Computed values

rubidium scandium silver bromide (Rb2ScAgBr6) (space group Fm-3m, #225), biaxially strained by +1.5% in the (111) plane | PET-OMat-S (machine-learned potential) | strain energy Es 1.451 meV per atom | average in-plane stress (tensile positive) 0.455 GPa
MoW2Ge3Si3 (space group I4mm, #107), biaxially strained by +2% in the (001) plane | revTPSS | strain energy Es 16.48 meV per atom | average in-plane stress (tensile positive) 9.129 GPa
Ni2GeSi (space group Pmm2, #25), +2.4% uniaxial deformation along [001] | GGA-PBEsol (remark: doubtful) | strain energy Es 5.607 meV per atom
indium gallium aluminum nitride (In4GaAlN6) (space group Cm, #8), -1% uniaxial deformation along [001] | GFN1-xTB (tight binding) | strain energy Es 0.348 meV per atom | σ_uniaxial (tensile > 0) -0.724 GPa